CaPbSO₆ in P312 was studied in HSE06 hybrid DFT, where its theoretical bandgap energy equals 3.3 eV.
Within r2SCAN meta-GGA, In₃P₂As in P3̄m1 (+1% uniaxial strain parallel to [0001]) is found to have a N(E) within ~0.2 eV of EF of 0.451 states/eV per atom, a Drude plasma energy ħω_p averaged over directions of 5.721 eV, a Drude plasma frequency for light polarized in the basal plane of 5.834 eV, a Drude plasma energy ħω_p along the c axis of 5.488 eV, a ⟨ρλ⟩ (orientational average) of 12.23 10⁻¹⁶ Ω m² and an in-plane ρλ product of 11.93 10⁻¹⁶ Ω m².